Calculated properties

compound & symmetry & case & method & calculated E$_{gap}$ [eV] \\
\hline
Mo1 Nb3 Te8 & Pm, #6 & - & optB86b-vdW & 0.00 \\
In3 N4 Y1 & Cm, #8 & - & HSE06 & 1.31 \\
calcite-type ScBO$_3$ & - & start: r²SCAN & GW (G0W0 from r2SCAN) & 7.60 \\
Ga3 La2 Zn5 & Ibam, #72 & - & r2SCAN & 0.00 \\